| Compound | Symmetry | System | Method | E_strain [meV atom⁻¹] | Mean in-plane stress σ∥ (positive = tensile) [GPa] |
|---|---|---|---|---|---|
| Ga5AlN6 | P3m1 | -2.4% biaxial strain in the (10-10) plane | PBE | 15.85 | -9.345 |
| Na2CO3 | C2/m | +1.5% (001) biaxial strain | PBEsol | 1.804 | 1.657 |